DFT results

* hydrogen on an interstitial interface site of a PtSi(110) film on Si(111), 1.3 x 10^14 cm^-2: DFT-r2SCAN (remark: another sort of site lies lower; a lone dopant may differ; an idealized interface; this method failed its lab check) E(impurity at interface) − E(impurity in bulk Si) -1.41 eV, E_seg (relative to bulk PtSi) -1.15 eV, partition energy ΔE_part (PtSi − Si) -0.26 eV, change in the conduction-band Schottky barrier with dopant segregation (doped − undoped) 0.12 eV